First-principles data

formula  case  theory  remark  total net spin on copper atoms [electrons]  total net spin on germanium atoms [electrons]  total net spin on silicon atoms [electrons]
diamond cubic Si  Ge$_{\mathrm{Si}}$–Cu$_{\mathrm{i}}$ center, charge state 0, total spin 1/2, approximate point group C2v  HSE06 hybrid DFT  probably depends on the cell's size  0.10  0.01  0.89